When the reaction MoO2I2* → MoO2I* + I* on Mo(110) precovered with 10.7 O per nm² (1.12 nm² cell) is calculated with r2SCAN+rVV10//rev-vdW-DF2 (remark: the same calculation in rev-vdW-DF2 missed its lab check on clean surfaces' barriers; the layer has a lower arrangement that the search missed; the barrier may be far too high, as the path may not begin at the reactant's lowest pose; the layer rearranges into a higher form than its reference, and a lower one may exist; no saddle was found on the path), the E_max(proposed path) − E(gas-phase reactant) is -3.50 eV and the shift in the gas-referenced energy maximum of the proposed path relative to the clean surface is 3.12 eV.